First-principles data

LaYb2N3 in P63/mmc; DFT-r2SCAN; largest site-resolved magnetic moment 0.85 Bohr magnetons; μ0M 0.00 T; magnitude of the spin polarisation of the Fermi-level density of states 0.00 %; FM stabilisation energy against the most favourable competing order -12 meV per magnetic atom
PbV4O9 in P4/n; r²SCAN+U; largest site-resolved magnetic moment 0.70 Bohr magnetons; μ0M 0.00 T; FM stabilisation energy against the most favourable competing order -2 meV per magnetic atom
Co3 Ni4 Pt1 in Pmmm; DFT-r2SCAN; largest site-resolved magnetic moment 2.10 Bohr magnetons; magnitude of the spin polarisation of the Fermi-level density of states 61 %; FM stabilisation energy against the most favourable competing order 43 meV per magnetic atom
Co1 Mn1 Na1 Rb1 Se3 in C2/m; DFT-r2SCAN; largest site-resolved magnetic moment 4.15 Bohr magnetons; μ0M 0.00 T; FM stabilisation energy against the most favourable competing order -182 meV per magnetic atom
Fe3IrCd in P-1; DFT-r2SCAN (remark: the magnetic order is undecided); largest site-resolved magnetic moment 3.09 Bohr magnetons; magnitude of the spin polarisation of the Fermi-level density of states 31 %
Ir1 O5 Ru1 in Cc; r²SCAN+rVV10; largest site-resolved magnetic moment 0.80 Bohr magnetons; μ0M 0.00 T; magnitude of the spin polarisation of the Fermi-level density of states 0.00 %; FM stabilisation energy against the most favourable competing order -52 meV per magnetic atom
Mn3 Ni1 Ti1 Zr1 in R3; DFT-r2SCAN; largest site-resolved magnetic moment 3.18 Bohr magnetons; μ0M 0.41 T; magnitude of the spin polarisation of the Fermi-level density of states 14 %
Al2 Co1 O6 Ti1 in R3; r²SCAN+U; largest site-resolved magnetic moment 2.56 Bohr magnetons; μ0M 0.00 T; FM stabilisation energy against the most favourable competing order -2 meV per magnetic atom
Au1 F7 Ru1 in C2/c; r²SCAN+rVV10; largest site-resolved magnetic moment 1.52 Bohr magnetons; μ0M 0.00 T; FM stabilisation energy against the most favourable competing order -15 meV per magnetic atom
NiAs-type CoSb in P63/mmc; DFT-r2SCAN; largest site-resolved magnetic moment 0.72 Bohr magnetons; μ0M 0.00 T; magnitude of the spin polarisation of the Fermi-level density of states 0.00 %; FM stabilisation energy against the most favourable competing order -13.7 meV per magnetic atom
Mn3FeGe3 in P2; DFT-r2SCAN; largest site-resolved magnetic moment 3.62 Bohr magnetons; μ0M 1.41 T; magnitude of the spin polarisation of the Fermi-level density of states 16 %; FM stabilisation energy against the most favourable competing order 10 meV per magnetic atom
Pd2 Rh1 in Immm; DFT-r2SCAN; largest site-resolved magnetic moment 1.42 Bohr magnetons; μ0M 0.62 T; magnitude of the spin polarisation of the Fermi-level density of states 59 %; FM stabilisation energy against the most favourable competing order 117 meV per magnetic atom
Fe3 O7 V1 in R3m; r²SCAN+U; largest site-resolved magnetic moment 3.85 Bohr magnetons; μ0M 0.00 T; FM stabilisation energy against the most favourable competing order -153 meV per magnetic atom
Ta2FeAl3 in P63/mmc; DFT-r2SCAN; largest site-resolved magnetic moment 2.19 Bohr magnetons; μ0M 0.00 T; magnitude of the spin polarisation of the Fermi-level density of states 0.00 %; FM stabilisation energy against the most favourable competing order -46 meV per magnetic atom
Cr2Mo2Te5 in P-1; r²SCAN+rVV10 (remark: the magnetic order is undecided); largest site-resolved magnetic moment 3.58 Bohr magnetons; magnitude of the spin polarisation of the Fermi-level density of states 39 %
Mn3 Mo1 O6 in R3; r²SCAN+U (remark: the magnetic order is undecided); largest site-resolved magnetic moment 4.14 Bohr magnetons; μ0M 0.51 T; FM stabilisation energy against the most favourable competing order -19 meV per magnetic atom
Mo1 Ni3 O6 in C2/m; r²SCAN+U; largest site-resolved magnetic moment 1.64 Bohr magnetons; μ0M 0.21 T; FM stabilisation energy against the most favourable competing order -40 meV per magnetic atom
In1 Mn2 O6 U1 in R3; r²SCAN+U; largest site-resolved magnetic moment 4.15 Bohr magnetons; μ0M 0.09 T; FM stabilisation energy against the most favourable competing order -21 meV per magnetic atom
Al4 Ti1 V1 in I41md; DFT-r2SCAN (remark: the magnetic order is undecided); largest site-resolved magnetic moment 0.54 Bohr magnetons; μ0M 0.00 T; magnitude of the spin polarisation of the Fermi-level density of states 0.00 %; FM stabilisation energy against the most favourable competing order -1 meV per magnetic atom
Fe3 Hf1 Mn1 Nb1 in R3m; DFT-r2SCAN; largest site-resolved magnetic moment 2.70 Bohr magnetons; μ0M 1.03 T; magnitude of the spin polarisation of the Fermi-level density of states 15 %; FM stabilisation energy against the most favourable competing order 57 meV per magnetic atom
Cr1 F7 O2 Tc2 in C2; r²SCAN+U; largest site-resolved magnetic moment 2.39 Bohr magnetons; μ0M 0.00 T; FM stabilisation energy against the most favourable competing order -127 meV per magnetic atom
O3 W1 Zn1 in C2/m; r²SCAN+U; largest site-resolved magnetic moment 0.59 Bohr magnetons; FM stabilisation energy against the most favourable competing order -128 meV per magnetic atom
Al1 Mo4 N5 in Cm; DFT-r2SCAN; largest site-resolved magnetic moment 0.28 Bohr magnetons; μ0M 0.00 T; magnitude of the spin polarisation of the Fermi-level density of states 5 %; FM stabilisation energy against the most favourable competing order -12 meV per magnetic atom
rhombohedral La2Co7; DFT-r2SCAN; largest site-resolved magnetic moment 1.88 Bohr magnetons; μ0M 0.81 T; magnitude of the spin polarisation of the Fermi-level density of states 69 %; FM stabilisation energy against the most favourable competing order 13 meV per magnetic atom; vs measured: La2Co7 (P63/mmc): saturation moment per atom 0.733 μB